Q: What does DFT-r2SCAN give for In on Cd's site in zinc-blende CdTe (F-43m) (charge +1)?
A: The mean Bader charge on 4 Te atoms at 2.8 Å from the defect centre is -0.59 e and the mean Bader charge on 11 Cd atoms at 4.7 Å from the defect centre is 0.60 e.

Q: What does DFT-r2SCAN give for brittle cleavage along a (111) sheet of Te solutes occupying Ir lattice sites in Ir (Fm-3m) (3.91 Te per nm² or 1 per 4 primitive cells of the plane, neutral cell, cut between atomic planes 2.22 Å apart, with Te on the relaxed surface after cleaving)?
A: The q_Bader(Te) is 0.39 e, the shortest Te-Ir interatomic distance is 2.645 Å and the Te height above the topmost host atom is 1.09 Å.